Computed values

Q: What does DFT-HSE06 give for GaTiTaO6 (P42nm, tetragonal)?
A: The volume per atom is 10.6 Å^3/atom.

Q: What does r²SCAN+U give for SrLaMnSbO6 (P21, monoclinic)?
A: The theoretical density is 6.24 g/cm^3 and the energy above the convex hull of competing phases is -25 meV atom⁻¹.